Calculated properties

Compound & Case & Functional & Remark & ΔE$_{rxn}$ per atom removed (overall reaction) [eV] \\
\hline
HfF4(100) & reaction Hf* + 4 F* + 2 C2H6(g) → Hf vacancy + HfF2(C2H5)2(g) + 2 HF(g) at a top Hf atom (originally bonded to 6 F), 1.52 nm² cell & ωB97M-V//r2SCAN+rVV10 & r2SCAN+rVV10 missed its lab check on which materials etch & 8.43 \\
a-HfO$_2$ with 6.7 F/nm² & reaction Hf* + 4 F* + TMEDA(g) → Hf vacancy + HfF4(TMEDA)(g) (TMEDA = tetramethylethylenediamine) at a top Hf atom (originally bonded to 5 F and 1 O), 1.19 nm² slab cell & RPBE//r2SCAN+rVV10 & not checked against measurements; one patch of a glass that a learned potential made; the surface is metastable, as it has a lower form & 0.53 \\